First-principles data

- MoReTe4 [P-6m2], at 8 GPa: rev-vdW-DF2 mean atomic volume 22.2 Å³/atom
- AlInGa2O6 [Cm]: PBE (remark: doubtful) hole eff. mass (directional harmonic avg.) 1.764 m0
- FeCu3Co4Mn4Ni4 [I4mm], pressurized to 5 GPa: PBE mean atomic volume 11.2 Å³/atom
- TaVWN3 [Amm2], pressurized to 3 GPa: PBEsol calculated electronic band gap 0.00 eV
- vanadium monocarbide (VC) [Fm-3m], in the TaC lattice: PBE mean density of states in a window of roughly ±0.2 eV centred on E_F 0.804 states/eV per atom, mean carrier speed at the Fermi energy 3.547 10⁵ m/s, polycrystalline shear modulus in the Voigt-Reuss-Hill approximation 98.61 GPa, aggregate Young's modulus Y (VRH) 223.2 GPa, C11 179.9 GPa, C12 61.48 GPa; vs measured: unstrained VC (B1, Fm-3m): Young's modulus 434 GPa
- In3GaSe4 [P3m1]: PBE+D3(BJ) formation energy from the elements -0.48 eV/atom
- MgPbO3 [Pnma], at 5 GPa: PW91 (remark: doubtful: it includes the strain energy of another functional's geometry) enthalpy difference with respect to the R3c structure 117.3 meV/atom
- Ti3W4 [Fmmm]: PET-MAD-S 1.6 (machine-learned potential) mean atomic volume 16.3 Å³/atom